Zr3Cu4Si4 (Immm)
functional: r2SCAN
width of the hyperbolic range of photon energy: 0.00 eV
chroma C*: 2
lightness L*: 77
redness a*: -1
yellowness b*: -2
least plasma energy over polarisations: 3.15 eV

Ta2Si2C3P2 (P-3m1)
functional: r2SCAN+rVV10
width of the hyperbolic range of photon energy: 0.00 eV
chroma C*: 4
lightness L*: 70
redness a*: 2
yellowness b*: 3
least plasma energy over polarisations: 0.73 eV

ScVC2 (R-3m)
functional: r2SCAN
width of the hyperbolic range of photon energy: 0.00 eV
chroma C*: 7
lightness L*: 75
redness a*: -2
yellowness b*: 7
least plasma energy over polarisations: 3.36 eV

KNaSn (P6_3/mmc)
functional: r2SCAN+rVV10
width of the hyperbolic range of photon energy: 1.20 eV
chroma C*: 4
lightness L*: 81
redness a*: -1
yellowness b*: -4
least plasma energy over polarisations: 2.15 eV

LiMgHgIn (F-43m)
functional: r2SCAN
width of the hyperbolic range of photon energy: 0.00 eV
chroma C*: 4
lightness L*: 89
redness a*: -4
yellowness b*: -2
least plasma energy over polarisations: 5.45 eV

BiSb2Te (P-3m1)
functional: r2SCAN
width of the hyperbolic range of photon energy: 0.00 eV
chroma C*: 5
lightness L*: 87
redness a*: 5
yellowness b*: -1
least plasma energy over polarisations: 1.81 eV

B2 YAu (Pm-3m)
functional: r2SCAN
width of the hyperbolic range of photon energy: 0.00 eV
chroma C*: 13
lightness L*: 69
redness a*: 5
yellowness b*: 11
least plasma energy over polarisations: 5.55 eV

LiHg2In2 (Immm)
functional: r2SCAN
width of the hyperbolic range of photon energy: 0.00 eV
chroma C*: 1
lightness L*: 93
redness a*: -1
yellowness b*: 0.00
least plasma energy over polarisations: 7.10 eV